We ran r²SCAN on a Zn atom (bonded to 4 O; 3.44 Å from the defect) at an O vacancy (charge +2; the missing O was bonded to 1 In and 2 Ga; nearest metals In at 2.2 Å, Ga at 2.2 Å, Ga at 2.3 Å, In at 3.4 Å and Zn at 3.4 Å) in In-Ga-Zn oxide (amorphous, 2:3:1 metal atomic ratio) (remark: not checked against measurements; a learned potential made the glass; without the cell's charged background, about 0.2 eV higher per unit of positive charge; with the core hole its sign may differ) and found that its initial-state contribution to the Zn 1s binding energy shift from the average over Zn atoms in the defect-free film is 0.28 eV and its Zn 1s binding energy shift in the initial-state approximation, relative to the same atom without the defect is 0.43 eV.
When the first transition state in the aqueous cleavage of the Zr-N bond of Zr(OH)3-NH2 (a cluster model of the oxidised surface of a nitride of Zr) by HF with H3O⁺ (3 further explicit waters, etchant at 1 mol/L, its parts already together, a path on which the metal first binds the new group; at this point: Zr-F forms) is calculated with ωB97M-V/SMD//B3LYP-D4, the Wiberg bond index of the Zr–N bond to the leaving group is 0.42, the IAO partial charge of the central Zr is 1.78 e, the IAO charge on the leaving N is -0.79 e and the WBI of the forming Zr–F bond is 0.08.
We ran HSE06 on a V(N) center in wurtzite AlN (most stable configuration of each charge state) (remark: not checked against measurements) and found that its lowest principal elastic dipole moment at charge +1 and EF = Ev (positive sign: defect expands the lattice) is -3.8 eV, its second-largest principal value of the elastic dipole tensor Pij at q = +1 with the Fermi level at the valence band edge (positive sign for expansion) is -3.8 eV and its largest principal value of the elastic dipole tensor in charge state +1 with the Fermi level at the VBM (positive for lattice expansion) is 4.7 eV.
We ran r²SCAN on an O atom (bonded to 2 In and 1 Zn; 3.20 Å from the defect) at an O vacancy holding one H (charge -1; as H on metal; the missing O was bonded to 1 In, 1 Ga and 1 Zn; nearest metals In at 1.8 Å, Zn at 1.9 Å, Ga at 2.1 Å, In at 2.7 Å and In at 3.5 Å) in amorphous-phase InGaZnO4 (remark: not checked against measurements; a learned potential made the glass; it may ionize in a larger cell; metals trap two of the electrons, and in HSE06 such forms are almost never as stable as charge +1; without the cell's charged background, about 0.2 eV higher per unit of positive charge; with the core hole its sign may differ) and found that its initial-state contribution to the O 1s binding energy shift from the average over O atoms in the defect-free film is -0.60 eV and its O 1s binding energy shift in the initial-state approximation, relative to the same atom without the defect is -0.06 eV.
We ran r²SCAN on an O atom (bonded to 4 In; 3.90 Å from the defect) at an O vacancy holding one H (charge -1; as H on metal; the missing O was bonded to 3 In; nearest metals In at 1.4 Å, In at 1.9 Å, In at 2.3 Å, In at 3.1 Å and In at 3.8 Å) in amorphous-phase In2O3 (remark: such values missed their lab check; a learned potential made the glass; metals trap two of the electrons, and in HSE06 such forms are almost never as stable as charge +1) and found that its ¹⁷O NMR quadrupolar coupling parameter C_Q is 2.66 MHz and its ηQ is 0.29.
We ran r2SCAN+rVV10 on a free-standing (011) film of 8 cation layers cut from polar orthorhombic (Pca21) ZrO2 (polar axis c, with 4 H2O taken up on each face and 1 × (H⁺ taken off on the positive face and H⁺ added on the negative face) per 38 Å² cell) (remark: not checked against measurements) and found that its effective coordination number in cation layer 7, counted from the positively polarized surface is 6.7 and its effective coordination number in cation layer 8, counted from the positively polarized surface is 6.4.
We ran rev-vdW-DF2 on Ta(CH3C(CH2)CH3)(CH3)3Cl on Al-terminated Al3Ta(110) and found that its nearest surface Al distance from adsorbate Ta is 2.78 Å, its nearest surface Al distance from adsorbate C is 2.06 Å, its nearest surface Al distance from adsorbate H is 2.00 Å, its nearest surface Al distance from adsorbate Cl is 2.30 Å, its r_max(Ta–C), adsorbate-internal bonds is 2.57 Å and its d_Ta–H of the adsorbed species is 2.15 Å.
We ran LAK + Landauer transport on the Al impurity in a Σ7 [-111](321) symmetric tilt boundary of FCC Cu (on Cu sites, solute coverage 4.18 atoms/nm²) (remark: the same calculation in r2SCAN missed its lab check on pure metals' clean boundaries; may not be converged) and found that its excess specific resistance relative to the clean boundary is 0.060 fΩ m², its area-normalized resistance is 0.222 fΩ m², its R̄ is 20.2 % and its area-normalized Landauer conductance is 0.9111 ×10¹⁵ S/m².
When the gas-phase dissociation Mo(NtBu)(NMe2)⁻ → Mo(NtBu) + NMe2⁻ is calculated with ωB97M-V//ωB97X-D3(BJ) (remark: not checked against measurements; a ground state's spin is unsure), the dissociation energy D_0 is 3.86 eV.
We ran HSE06 on a Sn(La) center in hexagonal La2O3 (space group No. 164) (most stable configuration of each charge state) (remark: not checked against measurements) and found that its relaxation volume in charge state -1 with the Fermi level at the valence band maximum is 2.6 Å³, its charge-state -1 relaxation volume, Fermi level pinned to the conduction band edge is 1.8 Å³, its strain derivative of the defect formation energy, dE_f/dε, for biaxial tension in the (001) plane, q = -1, EF at the VBM is -46 meV/% and its strain derivative of the defect formation energy under uniaxial tension along [100], charge state -1, Fermi level at the VBM is -8 meV/%.
We ran RPBE ΔSCF on r2SCAN+rVV10 geometries on a surface Ru atom (bonded to O and 9 Ru, and to Zr of the adsorbate; 1.2 Å below the adsorbate-free surface's top heavy atom) beside intact adsorbed ZrCl4 on Ru(0001), with a quarter layer of O in hcp hollows (2×2) (coverage 0.99 per nm²) (remark: its lab check passed, but had no case like this) and found that its Ru 3d5/2 core-level binding energy relative to EF (calibrated against one experimental peak) is 279.74 eV and its ΔEB(Ru 3d5/2) relative to the substrate line is -0.25 eV.
When an O vacancy in amorphous In-Zn oxide (In:Zn = 2:1) (mean over O sites bonded to 2 In + 1 Zn) is calculated with r²SCAN (remark: a learned potential made the glass; not checked against measurements), the ΔE_site relative to the average oxygen site (charge +2) is -0.25 eV.
We ran scalar-relativistic Hartree-Fock on a neutral Al atom interacting with a neutral Br atom in vacuum (state: lowest found, energy reference: free atoms) (remark: not checked against measurements) and found that its interaction energy ΔE_int at 1.1 Å is 58.95 eV, its interaction energy ΔE_int at 1.2 Å is 39.97 eV, its interaction energy ΔE_int at 1.3 Å is 26.28 eV, its interaction energy ΔE_int at 1.4 Å is 16.47 eV, its interaction energy ΔE_int at 1.5 Å is 9.593 eV and its interaction energy ΔE_int at 1.6 Å is 4.859 eV.
When the reaction [C2F3O2]* + HfCl4 → Cl* + [C2F3O2]HfCl3 at a full inhibitor layer of CF3COOH (bound by CF3COOH + NH2* → C2O2F3* + NH3; 3.4 per nm²) on amorphous Si3N4 with surface densities of 4.3 NH2 and 4.3 NH per nm² (1.16 nm² supercell) is calculated with r2SCAN+rVV10 (remark: one patch of a glass that a learned potential made; the slab has a lower form), the reacting Hf···O separation at the transition state is 2.24 Å, the reacting Cl···Si separation at the transition state is 2.22 Å, the reacting Hf···Cl separation at the transition state is 2.65 Å and the reacting O···Si separation at the transition state is 2.19 Å.
When the reaction SiH2ClBr(g) + e⁻ → SiHClBr⁺(g) + H(g) + 2e⁻ is calculated with r2SCAN-D4//ωB97X-D3(BJ) (remark: not checked against measurements), the thermochemical threshold at 0 K is 11.46 eV.
When the 13 non-hydroxyl O atoms (those within 4 Å of the defect) at interstitial H (charge -1; as a hydroxyl; nearest metals Ga at 2.4 Å, Ga at 2.7 Å, In at 2.7 Å, Ga at 2.9 Å and Ga at 3.6 Å) in amorphous In-Ga oxide (In:Ga = 1:5) is calculated with r²SCAN (remark: not checked against measurements; a learned potential made the glass; metals trap two of the electrons, and in HSE06 such forms are almost never as stable as charge +1; includes a lasting rearrangement of the glass; without the cell's charged background, about 0.2 eV higher per unit of positive charge), the mean O 1s ΔBE (initial state, same atoms, defective minus defect-free) is -0.02 eV.
When the reaction cyclo[C(CHC)CHCHCHCH]* → CHCHCHC(CH)CHC* on Rh(111) precovered with 3.0 I per nm² (1.01 nm² cell) is calculated with rev-vdW-DF2 (remark: this method missed its lab check on clean surfaces' barriers), the ETS − EIS, with the adsorbed reactant as initial state is 1.30 eV, the reverse activation barrier from the adsorbed product is 0.41 eV and the ΔEa,app (covered − clean), with gas-phase reference states is 0.57 eV.
We ran B2GP-PLYP-D3(BJ)//ωB97X-D3(BJ) on gaseous SiBr3 (name: tribromosilyl radical) (remark: not checked against measurements) and found that its vertical ionization potential is 8.64 eV, its EA_v is 2.08 eV, its EA (adiabatic) is 3.04 eV and its vertical detachment energy of the anion is 3.75 eV.
When CH3CHC* -> CH2CHC* + H* on IrSi(011) with Si termination, in the b < a < c setting is calculated with rev-vdW-DF2 (remark: this method missed its lab check), the ETS − EIS, with the adsorbed reactant as initial state is 1.00 eV.
When gaseous Rh(NH3) (name: amminerhodium) is calculated with ωB97M-V without VV10//ωB97X-D3(BJ), the μ is 2.73 D.
We ran r²SCAN on the molybdenum silicide MoSi2 (space group No. 139) (C11b crystal, stretched equibiaxially in the (001) plane, thickness unconstrained) and found that its elastic strain energy per atom under a biaxial strain of 12% is 440.1 meV atom⁻¹, its elastic strain energy per atom under a biaxial strain of 14% is 563.4 meV atom⁻¹, its elastic strain energy per atom under a biaxial strain of 16% is 689.4 meV atom⁻¹ and its elastic strain energy per atom under a biaxial strain of 18% is 814.9 meV atom⁻¹.
We ran PBEsol on the band of the symmetric Si-Cl stretch of Cl bonded to Si (mixed with the skeletal bend at SiH bonded to C and two Cl; one mode per cell) at the reacting site after the step SiH2Cl2(g) → SiHCl2* + H* (at the two atoms of one dimer (bare Si and bare C)) on clean Si(001)-2×1 (2.4 nm² cell) (remark: not checked against measurements; the product may have lower forms; rough, from few k-points) and found that its IR intensity per cell summed over both in-plane directions is 0.3 km/mol.
We ran ωB97M-V//r2SCAN+rVV10 on the reaction SiH3Cl → SiH3* + Cl* on dried a-SiO2 substrate with strained Si exposed at the surface and free OH at 1.4 groups/nm² (1.45 nm² supercell) (remark: r2SCAN+rVV10 missed its lab check on barriers; one patch of a glass that a learned potential made; the slab has a lower form) and found that its barrier height measured from the adsorbed state is 0.69 eV and its TS energy relative to separated reactants is 0.15 eV.
When a Na(Ga) center in CuAu-ordered Ga0.5Al0.5As (space group No. 115) (chemically ordered alloy) is calculated with r²SCAN, the sodium Bader net charge at a total defect charge of -1 is 0.78 e and the sodium Bader net charge at a total defect charge of -2 is 0.78 e.